At the r2SCAN level, Mg₅Se₄SrTe₂ in C2 shows an average volume per atom of 24.1 Å3/atom.
According to PBEsol, Ir6TeS3 in R3 (remark: doubtful: the cell and its end members may not have kept one structure) has an Ir₃Te₂–Ir₃S₂ mixing energy (R32 endmembers as reference) of 28.01 meV atom⁻¹.
At the r2SCAN level, Pb₄SnTe₅ in I4/mmm shows a formation enthalpy of -0.46 eV per atom.
At the r2SCAN level, silver incorporated on the indium sublattice in InPtRh₂ in I4/mmm (substituted fraction x = 1/8) shows an energy of substitution of 1.77 eV.